DFT results

At the r²SCAN level, BaTaPO2 in P4/mmm shows a B0 of 144 GPa.